First-principles data

At the r2SCAN level, amorphous Si73Li22Zn5 oxide (remark: a learned potential made the glass) shows a zero-frequency dielectric constant of 4.94.
According to r2SCAN, amorphous Si91Ca9 oxynitride with 77% N (remark: a learned potential made the glass) has a zero-frequency dielectric constant of 8.63.
According to r2SCAN+rVV10, amorphous SiB₀.₃₄C₀.₂₃₄N₀.₅₅₃ (ρ = 2.808 g/cm³) (remark: a learned potential made the glass) has a tensile modulus of 226 GPa, an avg. bond length of 1.900 angstrom, a formation energy relative to the pure elements of -0.294 eV atom⁻¹ and a hydrostatic pressure P of 0.63 GPa.
According to r2SCAN+rVV10, amorphous Si-B-O (cation ratio Si:B = 70:30) (remark: a learned potential made the glass) has a density of 2.128 g cm⁻³, a tensile modulus of 52.8 GPa, a mean cation coordination number of 3.69, an avg. bond length of 1.558 angstrom and a formation energy relative to the pure elements of -2.85 eV atom⁻¹.
At the r2SCAN with HSE06's shift level, amorphous silicon-carbon-nitrogen-oxygen (39 at.% Si, 41 at.% C, 13 at.% N and 7 at.% O, ρ = 2.547 g/cm³) (remark: a learned potential made the glass; this method failed a lab check: refractive index) shows a n at 633 nm of 2.711.
According to r2SCAN+rVV10, amorphous Si₃₀.₁B₇.₅O₄₄.₃N₁₈.₁ (remark: a learned potential made the glass) has a density of 2.376 g cm⁻³, a tensile modulus of 95.0 GPa, a mean cation coordination number of 3.76, an avg. bond length of 1.622 angstrom and a formation energy relative to the pure elements of -2.25 eV atom⁻¹.
According to r2SCAN with HSE06's shift, amorphous silicon-antimony-selenium (19 at.% Si, 27 at.% Sb and 54 at.% Se) (remark: a learned potential made the glass) has a n at 1550 nm of 2.885.
According to r2SCAN with HSE06's shift, amorphous silicon-antimony-tellurium (39 at.% Si, 10 at.% Sb and 51 at.% Te) (remark: a learned potential made the glass; this method failed a lab check: Tauc gap, between like materials) has a calculated E_Tauc of 1.13 eV.